* cleavage of the N,N'-dimethylacetamidinate ligand from RuO(Me-amd) adsorbed on Ru(10-11) (both fragments remaining adsorbed), Me-amd: N,N'-dimethylacetamidinate: r²SCAN+rVV10//rev-vdW-DF2 (remark: this method puts whole depositions too far uphill) reaction energy (each species adsorbed separately) -0.05 eV
* neutral Mn atom interacting with a neutral Pt atom in vacuum, energetically most favorable electronic state identified: scalar-relativistic r²SCAN energy of the next electron configuration found above the lowest (0.7 Å apart) 0.24 eV, energy of the next electron configuration found above the lowest (0.8 Å apart) 0.16 eV, energy of the next electron configuration found above the lowest (0.9 Å apart) 0.89 eV, energy of the next electron configuration found above the lowest (1 Å apart) 0.60 eV, energy of the next electron configuration found above the lowest (1.1 Å apart) 0.20 eV, energy of the next electron configuration found above the lowest (1.2 Å apart) 0.09 eV
* gas-phase reaction SiH3Me + HF → SiH2MeF + H2: ωB97M(2)//PBE0-D3(BJ) reaction enthalpy at 298 K -122.1 kJ/mol
* a-TiO2 with an OH site density of 4.1 sites/nm², HfCl4 adsorbed on a full inhibitor layer of butylphosphonic acid (bound by BuPO3H2 + OH* → PC4H10O3* + H2O; 3.4 per nm²), less one molecule per cell,, in-plane cell area 1.46 nm²: transition-state theory on r²SCAN+rVV10 (remark: not checked against measurements; a better pose may have been missed; one patch of a glass that a learned potential made; the reference layer relaxed to a lower form; with estimated vibrations) Arrhenius activation energy of molecular desorption (250 °C) 1.35 eV, log10 of the prefactor of molecular desorption in s⁻¹ (250 °C) 17.2, log10 of the rate constant of molecular desorption in s⁻¹ (150 °C) 1.1, log10 of the rate constant of molecular desorption in s⁻¹ (250 °C) 4.2, log10 of the rate constant of molecular desorption in s⁻¹ (350 °C) 6.3
* V_O near an interface of HfO2/SiO2/Si(001), 0.1 Å into the amorphous HfO2 from interface 2, the first interface of SiO2 with HfO2, at a site bonded to 2 Hf + 1 Si: HISS (remark: one site in one model; one charge is only metastable; the glass itself may hold the carrier; a nearby site is lower; a lower state of another sort isn't counted; not converged with the cell's size; the same calculation in HSE06 missed its lab check) transition level above valence band of Si (0/-1) 1.73 eV
* surface reaction AlH(CH3)2Br* + ScBr2* ⟶ AlH(CH3)Br* + Sc(CH3)Br2* on the Al/Sc-terminated Al3Sc(111) slab: optB88-vdW//rev-vdW-DF2 (remark: the same calculation in rev-vdW-DF2 missed its lab check; the saddle is only one stage's, and another may be higher; DFT didn't follow the whole path) activation barrier from the separately adsorbed reactants 0.74 eV
* HfZrO4 (Pc), Co on Hf's site, net spin 2 μB at charge +1 and 3 μB at charge 0, in a metastable form at charge 0: HISS (remark: the same atoms are lower as another defect; a lower electronic state was found; the host also self-traps holes; such values missed their lab check) vertical emission energy if radiative (hole capture at charge 0) 0.11 eV, vertical photoionization energy (hole release from charge +1) 2.66 eV
* a-MoO3 surface (4.1 OH nm⁻²) representing the native oxide of molybdenum, reaction O-H* + Ru(EtCp)(NC4H4) → O-Ru(EtCp)* + pyrrole (Ru(EtCp)(NC4H4) = (ethylcyclopentadienyl)(pyrrolyl)ruthenium), cell footprint 1.46 nm², gas pressure set to 10 Pa: transition-state theory on r²SCAN+rVV10 (remark: this method missed its lab check on sticking probabilities; an upper limit; from a constrained structure, not a true saddle; one patch of a glass that a learned potential made; with estimated vibrations) log10 of the net rate per site in s⁻¹, ignoring competing reactions (150 °C) 4.2, log10 of the net rate per site in s⁻¹, ignoring competing reactions (250 °C) 4.1, log10 of the net rate per site in s⁻¹, ignoring competing reactions (350 °C) 3.9, log10 of the net rate per site in s⁻¹, ignoring competing reactions (450 °C) 3.4
* Wulff shape of non-polar orthorhombic (Pbcn) ZrO2, with water at a chemical potential of -1.0 eV from a free molecule's energy at 0 K, built from the faces (001), (010), (011), (100), (101), (110), (111): r²SCAN+rVV10 (remark: not checked against measurements; the Pbcn crystal isn't quite a minimum) area share of the (011) faces 9 %
* 4H-SiC (P63mc), B on C's site next to interstitial O, 4H polytype, charge +2, spin 1/2, on the quasi-cubic site of C, about Cs symmetry, nucleus: Si with 4 C at 1.85 to 1.89 Å, 4.46 Å from the atom with the most spin, mean of 2 alike: r²SCAN on HSE06 geometries (remark: the isotropic part lacks core polarization) isotropic ²⁹Si hyperfine coupling a -5.68 MHz, axial ²⁹Si hyperfine coupling b (A∥ = a + 2b) -2.23 MHz
* amorphous InGaZnO4 generated with a cooling rate of 3 K/ps, In atom (bonded to 5 O; to 6 O without the defect; 2.69 Å from the defect) at an O vacancy holding one H (charge +1; as H on metal; the missing O was bonded to 3 In and 1 Zn; nearest metals Zn at 2.0 Å, In at 2.0 Å, In at 2.7 Å, In at 3.1 Å and Ga at 3.3 Å): LAK on r²SCAN geometries (remark: such values missed their lab check, which had only other elements; a learned potential made the glass) quadrupole coupling C_Q of ¹¹⁵In -130 MHz
* V_O defect in the interface region of a-HfO2 on a-InGa3Zn2O8, distance to interface 2 = 0.7 Å, in a-InGa3Zn2O8, neighbors 1 × Ga, 1 × Hf, 1 × Zn, EF − E_VBM(a-InGa3Zn2O8) = 0, μ from the O2 molecule: HISS (remark: one site in one model; not converged with the cell's size; a lower structure may be missing; not checked against measurements) formation energy (charge +2) -2.81 eV
* Si0.5Ge0.5(100)-(2×1), with one H on each dimer atom, Ge2H6 adsorbed, 1.22 nm² cell, gas at 10 Pa: transition-state theory on rev-vdW-DF2//r²SCAN+rVV10 (remark: not checked against measurements; one random arrangement of the alloy) log10 of the equilibrium fractional coverage by the intact molecule, ignoring reactions (250 °C) -9.3
* an extra La atom in phosphosilicate glass with one P to eight Si, Fermi level at mid-gap: r²SCAN+rVV10 on r²SCAN geometries (remark: not checked against measurements; the glass is a bond-switching model) most stable charge state 1 e
* C in place of one Si atom 4.9 Å below the Ni/Si-terminated NiSi(111) surface, axes b < a < c: rev-vdW-DF2 (remark: this method missed its lab check on pure metals) substitution energy (C taken from gaseous CH4 minus 2 H2, Si returned to solid Si) 4.21 eV
* amorphous Ga-Zn-O with Ga:Zn = 1:1, Ga atom (neighbours O at 1.81, 1.84, 1.88 and 1.90 Å; nearest metal Zn at 3.03 Å; 4.19 Å from the defect) at an O vacancy (charge +1; the missing O was bonded to 2 Ga and 1 Zn; nearest metals Ga at 1.6 Å, Ga at 1.8 Å, Zn at 2.5 Å, Ga at 3.0 Å and Zn at 3.3 Å): HSE06 on r²SCAN geometries (remark: a learned potential made the glass; this form is never the stable one in HSE06) net s spin on the atom (in its PAW sphere) 0.004 electrons, net p spin on the atom (in its PAW sphere) 0.006 electrons, net d spin on the atom (in its PAW sphere) 0.002 electrons
* the gas-phase ion-pair formation e⁻ + SnCl4(NCMe) → SnCl4⁻ + MeCN⁺ + e⁻, NCMe: acetonitrile: ωB97M-V//ωB97X-D3(BJ) (remark: not checked against measurements) thermochemical threshold energy at 0 K 9.73 eV
* Mo(110) bearing 5.4 terrace Cl per nm², etch step *MoOCl2 + *Cl → MoOCl3(g) (the Mo is an adatom, and takes Cl from the terrace), 1.12 nm² slab cell: r²SCAN+rVV10 (remark: the open-shell product is less sure) zero-point correction to the reaction energy (to the separated products) -0.04 eV
* Ti(NH2)I2 adsorbed on N/Ti-terminated TiN(100): RPBE//rev-vdW-DF2 (remark: the same calculation in rev-vdW-DF2 missed its lab check) formation energy (against Ti(s), HI(g), NH3(g) and H2(g)) -3.80 eV
* V2Al5Ge5 (Cmcm), r²SCAN meta-GGA geometry, axes labelled b, c, a from longest to shortest: r²SCAN with spin–orbit coupling mean Fermi velocity 4.09 ×10⁵ m/s
* reaction Al(C2H5)(acac)* → Al(C2H5)* + acac* on Al-terminated θ-CuAl2(001), acac: acetylacetonate: RPBE//rev-vdW-DF2 (remark: DFT didn't follow the whole path) activation barrier from the adsorbed reactant 0.91 eV
* gas-phase reaction ZnH(iPr) → ZnH2 + propene: CCSD(T)//PBE0-D3(BJ) (remark: not checked against measurements) reaction enthalpy at 298 K 91.1 kJ/mol
* the aqueous cleavage of the Si-O bond of SiF3-OSi(OH)3 (a cluster model of SiO2) by water (helped by H3PO4), 3 further explicit waters, etchant at 1 mol/L, associative path: ωB97M-V/SMD//B3LYP-D4 (remark: this method missed its lab check) gas-phase electronic part of the Gibbs energy barrier at 25 °C -14.9 kJ/mol, continuum solvation part of the Gibbs energy barrier at 25 °C -20.1 kJ/mol, zero-point part of the Gibbs energy barrier at 25 °C 11.6 kJ/mol, thermal enthalpy part of the Gibbs energy barrier at 25 °C -5.0 kJ/mol, entropic (-TΔS) part of the Gibbs energy barrier at 25 °C 68.2 kJ/mol
* methylated amorphous SiO2 with 2.8 Si-CH3/nm² and 1.4 OH/nm² (model of SiOCH), reaction [C8H17O3P]H* + Ru(EtCp)2 → [C8H17O3P]Ru(EtCp)* + EtCpH (Ru(EtCp)2 = bis(ethylcyclopentadienyl)ruthenium) at a full inhibitor layer of octylphosphonic acid (bound by OctPO3H2 + OH* → PC8H18O3* + H2O; 0.7 per nm²), in-plane cell area 1.45 nm²: optB88-vdW//r²SCAN+rVV10 (remark: not checked against measurements; one patch of a glass that a learned potential made; the separated products may be too high; the slab may have a lower form) reaction energy (from the separated reactants to the separated products) 1.70 eV